Simulation summary

We ran DFT-HSE06 on V3C4 in Immm and found that its softest optical mode frequency at q = 0 (negative if unstable) is -170.4 cm⁻¹.

We ran DFT-PBEsol on O5 S1 Sc2 Sr3 in P4/mmm, no. 123 and found that its volume is 16 Å3/atom.

We ran PET-MAD-S 1.6 (machine-learned potential) on ordered K$_{0.5}$Rb$_{1.5}$GeAs$_2$ in Cm, no. 8 and found that its enthalpy of formation is -0.5 eV per atom.

When Ir3 Nb1 in Pm-3m, no. 221 (+3% uniaxial strain along [110]) is calculated with DFT-HSE06 (remark: without LO-TO splitting), the highest optical phonon frequency at Γ is 186 cm⁻¹.

We ran WC on Ge2 La1 Ru2 in I4/mmm, no. 139 and found that its mean density of states in a window of roughly ±0.2 eV centred on E$_F$ is 0.475 states/eV per atom.

When Cu1 Pd1 in P3m1, no. 156 (on the lattice of RhPd) is calculated with vdW-DF3-opt2, the mean density of states in a window of roughly ±0.2 eV centred on E$_F$ is 0.626 states/eV per atom and the average v$_F$ is 5.190 10⁵ m/s.

When Cd2 Ge1 Te4 in I-4, no. 82 is calculated with HSEsol, the elastic stiffness constant C$_{13}$ is 21.59 GPa, the elastic stiffness constant C$_{33}$ is 39.49 GPa, the elastic stiffness constant C$_{44}$ is 20.17 GPa, the VRH Poisson's ratio is 0.271, the isotropic aggregate V$_P$ is 3.006 km/s and the aggregate shear-wave velocity V$_S$ is 1.685 km/s.

When L12 Pt$_3$Co is calculated with LDA (VWN), the mean density of states in a window of roughly ±0.4 eV centred on E$_F$ is 1.420 states/eV per atom, the spin polarisation in the vicinity of the Fermi level is -43.40 % and the maximum local spin moment is 1.914 Bohr magnetons. When it is measured, the ordered moment is 1.64 μB (L1_2 ordered, for Co, bulk, chemically ordered, polarized neutron scattering).

When Mn2FeIn in P4/mmm is calculated with MACE-MPA-0 (machine-learned potential) (remark: doubtful: it relaxed to a cell whose proportions differ from the given one's by over 8%), the volume is 15 Å3/atom.

When ordered Hf$_{0.5}$Zr$_{0.5}$S$_2$ in P2/m, no. 10 (-2% uniaxial strain along [010]) is calculated with rVV10, the strain energy is 3.799 meV per atom and the uniaxial stress (tension positive) is -2.670 GPa.

We ran r2SCAN+D3(BJ)-ATM on Ag2 Ge1 Hg1 Se2 Te2 in Fmm2, no. 42 (-1.5% uniaxial strain along [100]) and found that its strain energy is 0.691 meV per atom and its uniaxial stress (tension positive) is -0.508 GPa.

We ran DD-r2SCANH on Cu3 Rb1 Se2 in P-3m1, no. 164 and found that its calculated band gap is 2.7 eV.